First-principles data

Formula	System	Functional	Remark	Isotropic HFCC for lanthanum-139 [MHz]	¹³⁹La dipolar hyperfine term A_dip (A∥ = A_iso + 2A_dip) [MHz]
A-lanthanum oxide	Ge dopant on a La site complexed with a La vacancy, charge -1, spin 1/2, about C1 symmetry, nucleus: La with 7 O at 2.28 to 2.88 Å, 2.88 Å from the atom with the most spin	HSE06 hybrid DFT	this charge is never the stable one; the isotropic part lacks core polarization	-12.8	0.70